1. amorphous SiO<sub>2</sub> surface bearing 4.1 OH groups per nm², reaction C4H10O3P* + H2O → BuPO3H2 + OH* at a full inhibitor layer of butylphosphonic acid (bound by BuPO3H2 + OH* → PC4H10O3* + H2O; 3.4 per nm²), 1.45 nm² cell, gas at 10 Pa: transition-state theory on rev-vdW-DF2//r2SCAN+rVV10 (remark: r2SCAN+rVV10 missed its lab check on layers' densities and losses; one patch of a glass that a learned potential made; the saddle covers only part of the step; the slab has a lower form; the top comes before the co-reactant splits) Arrhenius activation energy of the reaction from the adsorbed state at 250 °C 1.44 eV, log10 of the first-order rate constant for reaction of the adsorbed species, in s⁻¹, at 250 °C -1.1, common logarithm of the rate coefficient for the reverse process (per second) at 250 °C 3.2, log10 of the probability of reaction per gas-surface collision at 250 °C -9.8
2. bcc-W asymmetric 52.2° Σ75 (3 -4 0)/(2 -11 10) grain boundary with C impurities, lowest arrangement found, 2.66 solute atoms per nm²: DFT-PBEsol (remark: not checked against measurements) average segregation energy per solute atom, referenced to the solute's most stable site in bulk W (negative = bound) -2.61 eV